Calculated properties

Compound, Symmetry, Functional, Formation energy from the elements [eV/atom]
SrLaLiSSe2, Cmcm, PET-OMat-S (machine-learned potential), -1.87
AuCu2Sn, Amm2, PET-OMat-S (machine-learned potential), -0.01
SrSnTe2, R-3m, mBEEF, -1.03
Na2LiAu3C6, R32, BLYP, -0.13
Nb3Ru, Immm, RPA@r2SCAN, -0.21
TaNb3Rh4In2, Amm2, optPBE-vdW, -0.35
Pt2CuIn, Cmmm, DFT-PBEsol, -0.30
TiNbTaC3, Imm2, DFT-r2SCAN, -0.88